Simulation summary

Task: estimate the DFT-r2SCAN result for MnS in P63/mmc (+3.38% shear strain between [1-100] and [0001]).
Answer: net spin moment 0.0 Bohr magnetons per atom

Task: estimate the DFT-PBE result for Ag₃Cu₃Sn₂ intermetallic in Amm2, orthorhombic.
Answer: E_form 0.0 eV atom⁻¹

Task: estimate the PBE+D3(BJ) result for ordered WS₁.₅Se₀.₅ in P3m1, trigonal (uniaxial strain ε = +2% along [112̄0]).
Answer: calculated energy gap 0.8 eV

Task: estimate the DFT-PBEsol result for Mn₂MgF₆ (manganese magnesium fluoride) in P3̄m1, trigonal (remark: not the ground state).
Answer: net spin moment 1.1 Bohr magnetons per atom

Task: estimate the MACE-MPA-0 (machine-learned potential) result for TaCr₃Si₄ (tantalum chromium silicide) in R3, rhombohedral.
Answer: compression modulus 185 GPa

Q: What does DFT-PBE give for a sheet of TaRhS4?
A: The electron affinity is 5.5 eV.

Task: estimate the DFT-PBEsol result for SnSi₆C₇ in R3m, rhombohedral (pressure: 2 GPa).
Answer: calculated Eg^dir 2.246 eV

Task: estimate the DFT-PBEsol result for TaVO5 in Pnma (remark: doubtful).
Answer: hole eff. mass (directional harmonic avg.) 1.983 mₑ